First-principles data

formula & system & theory & remark & transition level above valence band (+2/+1) [eV] & transition level below conduction band (+2/+1) [eV] \\
\hline
rutile germanium oxide & v$_{O}$, spin-polarized, total moment 0 μB at charge state +2 and 1 μB at charge state +1 & r2SCAN & one charge is never the lowest (negative U); this method missed its lab check & 1.71 & 0.80 \\